DD-PBE0 on HSE06 geometries predicts that silicon on the phosphorus site in gallium phosphide (GaP) (charge 0, spin 1/2, about Cs symmetry, nucleus: P with 4 Ga at 2.34 to 2.37 Å, 3.91 Å from the atom with the most spin) (remark: probably depends on the cell's size; sensitive to the k-mesh; the isotropic part lacks core polarization) has an A_iso(³¹P) of 4.62 MHz and an anisotropic part of the ³¹P hyperfine tensor, (A∥ − a_iso)/2 of 11.0 MHz. PBEsol on HSE06 geometries predicts that sodium on the indium site in indium phosphide (InP) (charge -1, spin 1/2, about C3v symmetry, nucleus: P with 3 In at 2.55 to 2.56 Å and 1 Na at 2.79 Å, with the most spin) (remark: the isotropic part lacks core polarization; in a test radical the isotropic part was over 25% off the all-electron value) has an A_iso(³¹P) of 85.6 MHz and an anisotropic part of the ³¹P hyperfine tensor, (A∥ − a_iso)/2 of 147 MHz. DD-PBE0 on HSE06 geometries predicts that a pair made of phosphorus on the silicon site and the silicon vacancy in 3C-SiC (F-43m, cubic) (3C polytype, charge 0, spin 3/2, about Cs symmetry, nucleus: P with 4 C at 1.75 to 1.84 Å, part of the defect, 4.91 Å from the atom with the most spin) (remark: the isotropic part lacks core polarization) has an A_iso(³¹P) of -13.6 MHz and an anisotropic part of the ³¹P hyperfine tensor, (A∥ − a_iso)/2 of -0.39 MHz.